formula, space group, theory, result, experiment
NiRh3Pt, Cm, GGA-PBE, density 13.54 g/cm^3; ΔE vs. competing phases 31 meV atom⁻¹; E_coh 5.50 eV/atom; D(EF) 1.67 per eV per atom, -
Na2UF6, P321, r2SCAN+U, density 5.79 g/cm^3, "density 5.74 g/cm³ (β2, hexagonal, X-ray diffraction)"
lithium tetrafluoroborate (LiBF4), I4_1/amd, r²SCAN, density 2.73 g/cm^3, LiBF4 (orthorhombic): density 1.967 g/cm³
ZrAuIn, F-43m, GGA-PBE, density 9.71 g/cm^3; ΔE vs. competing phases -26 meV atom⁻¹; E_coh 4.34 eV/atom, -
CaGa2, I4_1/amd, r²SCAN, density 4.42 g/cm^3; ΔE vs. competing phases 40 meV atom⁻¹; E_coh 3.15 eV/atom; D(EF) 0.50 per eV per atom, -
CoMnO2, Pmn2_1, r2SCAN+U, density 4.59 g/cm^3; ΔE vs. competing phases 56 meV atom⁻¹, -
K2LiBaCl5, I4/mcm, GGA-PBE, density 2.76 g/cm^3; ΔE vs. competing phases 39 meV atom⁻¹; E_coh 3.52 eV/atom, -
MnMoI6, P312, r2SCAN+U+rVV10, density 5.35 g/cm^3; D(EF) 0.72 per eV per atom, -